DFT results

| Crystal | Space group | Case | Functional | Remark | Result |
|---|---|---|---|---|---|
| barium orthotitanate (Ba2TiO4) | I4/mmm | - | r2SCAN meta-GGA | - | elastic stiffness C11 211 GPa; elastic stiffness C12 78.2 GPa; elastic stiffness C13 68.4 GPa; elastic stiffness C33 177 GPa; elastic stiffness C44 41.9 GPa; elastic stiffness C66 90.0 GPa |
| C4H9B5La2O15 | Cc | - | r²SCAN+rVV10 | - | effective mass of electrons along the crystallographic c axis 4.6 m_0 |
| Ba2InGe2 | C2/m | - | r2SCAN meta-GGA | - | per-atom electron population of the occupied Ba(5p) states 6.0; DOS-weighted average of E − E_F over occupied Ba 5p states -13.83 eV; per-atom electron population of the occupied In(5s) states 1.3; DOS-weighted average of E − E_F over occupied In 5s states -5.44 eV; per-atom electron population of the occupied In(5p) states 2.5; DOS-weighted average of E − E_F over occupied In 5p states -2.37 eV |
| CsTlAgCl4 | Cmcm | - | r²SCAN+rVV10 | - | energy width ΔE of the hyperbolic window 0.50 eV; mean interband ε″ (800–2500 nm) 4.6 |
| SrMgSe2 | R-3m | - | r²SCAN+rVV10 | - | K/μ 1.73; longitudinal sound velocity 4.69 km s⁻¹; transverse sound velocity 2.68 km s⁻¹; mean acoustic wave velocity 2.98 km s⁻¹; T_D 303 K; minimum lattice thermal conductivity 0.65 W/m-K |
| SrCa2Cl6 | P-31m | - | r²SCAN+rVV10 | - | CBM effective mass 0.94 m_0 |
| BaNiZn4 | Immm | - | r2SCAN meta-GGA | - | average volume per atom 20.8 Å^3/atom |
| RbLuMo2O8 | P-3m1 | - | r²SCAN + spin-orbit coupling | - | spin splitting of the valence band 0.00 meV; valence-band spin-splitting strength α_v 0.00 eV Å; conduction-electron spin splitting 0.00 meV; SOC-induced spin-splitting parameter α (conduction band) 0.00 eV Å |
| SrAsSe2F | P4/nmm | - | HSE06 hybrid DFT | - | calculated VBM–CBM gap 0.51 eV |
| Ag4CoF7 | P-1 | - | r²SCAN+U | - | per-atom electron population of the occupied Ag(4d) states 9.9; band center ε_4d − E_VBM of occupied Ag states -1.41 eV; per-atom electron population of the occupied Co(3d) states 6.7; band center ε_3d − E_VBM of occupied Co states -5.98 eV; per-atom electron population of the occupied F(2p) states 5.7; band center ε_2p − E_VBM of occupied F states -4.24 eV |
| Ca2Pt4GeAs3 | P-4m2 | - | r2SCAN meta-GGA | - | Fermi-level density of states 0.58 per eV per atom |
| Sc7PBr12 | R-3 | - | r²SCAN + spin-orbit coupling | - | spin splitting of the valence band 0.00 meV; valence-band spin-splitting strength α_v 0.00 eV Å; conduction-electron spin splitting 0.00 meV; SOC-induced spin-splitting parameter α (conduction band) 0.00 eV Å |
| NbIrCuIn | F-43m | - | r2SCAN meta-GGA | - | CBM effective mass 1.20 m_0 |
| BaIn6Sn2 | P4/mmm | Sn-119 Mossbauer data | r2SCAN meta-GGA | - | tin isomer shift referenced to SnO2 or CaSnO3 2.34 mm/s; ΔE_Q(Sn) -0.97 mm/s; principal component of the electric field gradient at the tin site 11.7 ×10²¹ V/m²; asymmetry parameter η of the Sn EFG tensor 0.00 |
| MnFeGa | Pnma | - | r2SCAN meta-GGA | - | Mn-3d N(E_F) per eV per Mn atom 0.44; Fe-3d N(E_F) per eV per Fe atom 0.72; Ga-4s N(E_F) per eV per Ga atom 0.036; Ga-4p N(E_F) per eV per Ga atom 0.24 |
| Tl6RuO6 | R-3 | - | r2SCAN meta-GGA | - | average volume per atom 18.2 Å^3/atom |
| La2MgIn5 | I4/mmm | - | r2SCAN meta-GGA | - | spectral reflectance R(λ) at 450 nm 66 %; spectral reflectance R(λ) at 550 nm 72 %; spectral reflectance R(λ) at 633 nm 73 %; spectral reflectance R(λ) at 650 nm 73 % |
| LaMn2AmO6 | Pmc21 | - | r²SCAN+U | - | CBM effective mass 1.00 m_0 |
| Bi6MgO4(PO4)4 | P-1 | - | r2SCAN meta-GGA | - | E_above_hull 4 meV atom⁻¹; cohesive energy E_c 4.80 eV atom⁻¹; mass per unit volume 6.96 g/cm³; heat of formation with spin-orbit effects included -1.936 eV atom⁻¹ |
| Pt5Zn2Si | Pbam | - | r2SCAN meta-GGA | metallic, and in good metals electrons carry most of the heat | K/μ 3.08; longitudinal sound velocity 4.36 km s⁻¹; transverse sound velocity 2.08 km s⁻¹; mean acoustic wave velocity 2.34 km s⁻¹; T_D 286 K; minimum lattice thermal conductivity 0.80 W/m-K |
| Zr2Cu2In | Cmmm | - | r2SCAN meta-GGA | - | Fermi-level density of states 0.53 per eV per atom |
| HfTi2GaC | P4/mmm | - | r2SCAN meta-GGA | - | principal component of the electric field gradient at the hafnium site -51.9 ×10²¹ V/m²; asymmetry parameter η of the Hf EFG tensor 0.00; Hf NQCC (absolute value) 4227 MHz; highest-frequency Hf NQR line 906 MHz; principal component of the electric field gradient at the titanium site -13.4 ×10²¹ V/m²; asymmetry parameter η of the Ti EFG tensor 0.16 |
| rubidium lanthanum tungstate (RbLaW2O8) | C2/m | - | r2SCAN meta-GGA | - | elastic stiffness C46 1.1 GPa |
| Mg2RhAu6 | C2/m | - | r2SCAN meta-GGA | - | elastic stiffness C46 3.0 GPa |